crystal & symmetry & case & functional & surface energy γ [J m-2] \\
\hline
Bi$_{3}$La (111) & Pm$\bar{3}$m, #221 & 8.7 Å film & PET-MAD-S 1.6 (machine-learned potential) & 0.4 \\